{"formula": "BiSb₃Te₆", "case": "ultrathin sheet", "xc": "revPBE", "theoretical band gap [eV]": 0.81}
{"formula": "VNbO4", "sg": "I-4m2", "case": "spins alternating (110) planes", "xc": "PBE+rVV10L", "theoretical band gap [eV]": 0.00}
{"formula": "CoIrSi₂", "sg": "P2₁, No. 4", "xc": "r2SCAN+rVV10", "theoretical band gap [eV]": 0.00}
{"formula": "InGa3O6", "sg": "R3", "observed": "(In0.25Ga0.75)2O3 (alloy): band gap = 4.55 eV (film)", "xc": "DFT (PBEsol)", "theoretical band gap [eV]": 2.10}